Within harmonic transition-state theory on RPBE//rev-vdW-DF2, the reaction Zn(C2H5)* + H* → Zn* + C2H6* on Ru(0001) precovered with 11.8 O per nm² (1.02 nm² cell) (remark: the barrier may be too low, as DFT didn't follow the whole path; DFT didn't follow the whole path) is found to have a log10 of the site-normalized forward rate constant in s⁻¹ at unit coverages, 200 °C of -3.8, a log10 of the site-normalized forward rate constant in s⁻¹ at unit coverages, 300 °C of -0.9, a log10 of the site-normalized forward rate constant in s⁻¹ at unit coverages, 400 °C of 1.1 and a log10 of the reverse reaction rate per site in s⁻¹ at unit coverages and 300 °C of -0.1.